First-principles data

We ran DFT (PBEsol) on a Ge-on-Al substitution in Ag7Al (space group P4/mmm, tetragonal) (substituted fraction x = 1/4) (remark: doubtful) and found that its substitution energy E_sub is 0.67 eV. We ran r2SCAN meta-GGA on a Mg-on-Sc substitution in B1 scandium monosulfide (substituted fraction x = 1/16) and found that its density of states N(E) averaged over approximately E_F ± 0.4 eV is 0.476 states/eV per atom. We ran DFT-LDA on the (10-11) facet of Co2AgSn4 (space group R-3m, rhombohedral) (slab thickness = 10.7 Å) and found that its work function is 4.55 eV. When the (110) facet of MgV2Rh3 (space group P4/mmm, tetragonal) (slab thickness = 8.0 Å) is calculated with DFT (PBEsol), the specific surface energy is 2.19 J/m^2. We ran r2SCAN meta-GGA on an In-on-Ga substitution in Sc2Ir3Ga (space group P-3m1, trigonal) (substituted fraction x = 1/6) and found that its substitution energy E_sub is 0.56 eV. When a Ge-on-As substitution in BaTiAs2O8 (space group C2/m, monoclinic) (substituted fraction x = 1/8) is calculated with r2SCAN meta-GGA, the net μ_spin per cell is 1 Bohr magnetons and the maximum spin magnetic moment on a single atom is 0.706 Bohr magnetons. When the (100) facet of YFe2GeP (space group I4mm, tetragonal) (slab thickness = 3.9 Å) is calculated with DFT-LDA, the density of states N(E) averaged over approximately E_F ± 0.2 eV is 0.654 states/eV per atom, the DOS spin polarization near E_F is -28.82 % and the maximum spin magnetic moment on a single atom is 1.055 Bohr magnetons. We ran r2SCAN meta-GGA on a (11-20)-oriented film of ordered InP0.75Sb0.25 (~11 Å thick ({110} of the parent cubic lattice), outermost Sb replaced by Bi) and found that its VBM depth below vacuum is 4.91 eV. We ran MGGAC on the neutral Te vacancy in ordered NbSe1.5Te0.5 (space group P-6m2, hexagonal) (36 atoms per supercell) and found that its density of states N(E) averaged over approximately E_F ± 0.4 eV is 0.655 states/eV per atom. When a La-on-Y substitution in Y2Rh2In (space group C2/m, monoclinic) (substituted fraction x = 1/12) is calculated with SevenNet-l3i5 (machine-learned potential), the substitution energy E_sub is 0.23 eV. We ran DFT (PBEsol) on a (110) film of Pt4Pd5Zn4 (about 14 Å thick (on the ordered crystal's own axes), with Au for the outermost Pt) and found that its mean nearest-neighbour distance is 2.601 Å, its thickness between the outermost atoms is 13.10 Å and its substituent–host nearest-neighbor distance in the film is 2.629 Å. When the (11-20) facet of IrRh2Pt (space group R-3m, rhombohedral) (slab thickness = 5.4 Å) is calculated with r2SCAN meta-GGA, the work function is 5.01 eV. When the neutral Mo vacancy (site 2 of 3) in VMo3Ga2C2 (space group P3m1, trigonal) (32 atoms per supercell) is calculated with HSE12s (remark: doubtful: the average over energy may be far from the value at the Fermi level itself, and can even change the other way), the density of states N(E) averaged over approximately E_F ± 0.4 eV is 0.430 states/eV per atom. We ran r2SCAN meta-GGA on LaNi2SbN (space group Cmcm, orthorhombic) and found that its cell volume per atom is 16.3 A^3/atom. We ran PET-OMAD-S (machine-learned potential) on a Sn-on-In substitution in Pd3Cu3In2 (space group Pmmm, orthorhombic) (substituted fraction x = 1/8) and found that its substitution energy E_sub is 0.01 eV. We ran r2SCAN+SOC on a Ta-on-Nb substitution in NbMo7 (space group P4/mmm, tetragonal) (substituted fraction x = 1/4) and found that its density of states N(E) averaged over approximately E_F ± 0.4 eV is 0.498 states/eV per atom. We ran DFT (PBEsol) on the (010) facet of ScRhGe (space group Pnma, orthorhombic) (slab thickness = 6.2 Å) and found that its density of states N(E) averaged over approximately E_F ± 0.2 eV is 0.626 states/eV per atom. When the (110) facet of TaMn (space group Pm-3m, cubic) (slab thickness = 6.4 Å) is calculated with DFT-LDA, the work function is 4.96 eV. We ran Stillinger-Weber (force field) on Cd2ZnSeTe2 (space group Cmc21, orthorhombic) and found that its shear modulus (VRH average) is 25.00 GPa, its Young's modulus (Voigt–Reuss–Hill average) is 64.85 GPa, its Poisson's ratio from the Hill-averaged bulk and shear moduli is 0.297, its longitudinal wave velocity of the polycrystalline aggregate is 3.866 km/s, its aggregate shear-wave velocity V_S is 2.078 km/s and its elastic Debye temperature θ_D is 222.7 K. We ran r2SCAN+SOC on the (110) surface of YTaO4 (space group Pmn21) (9.7 Å film) (remark: doubtful: the cells may differ in a second way, such as a distortion that only some of them made, so their differences needn't come from the stated change) and found that its specific surface energy is 0.61 J/m^2. When C substituting for B in RuB2 (space group Pmmn) (1 in 16) is calculated with HISS, the density of states N(E) averaged over approximately E_F ± 0.4 eV is 0.160 states/eV per atom. We ran HSE06 hybrid DFT on the neutral Al vacancy (site 1 of 2) in Y3AlO6 (space group R-3, rhombohedral) (40-atom supercell, referenced to the pure elements) (remark: doubtful: it includes the strain energy of another functional's geometry) and found that its energy of formation is 14.64 eV. We ran r2SCAN meta-GGA on a Ge-on-Sn substitution in Ni3Sn-type Mn3Sn (substituted fraction x = 1/6) and found that its density of states N(E) averaged over approximately E_F ± 0.4 eV is 0.743 states/eV per atom, its DOS spin polarization near E_F is -46.73 %, its net μ_spin per cell is 67 Bohr magnetons and its maximum spin magnetic moment on a single atom is 3.819 Bohr magnetons. We ran PET-OMat-S (machine-learned potential) on Ag2SbTe2Se (space group Cmc21, orthorhombic) and found that its bulk modulus is 31 GPa.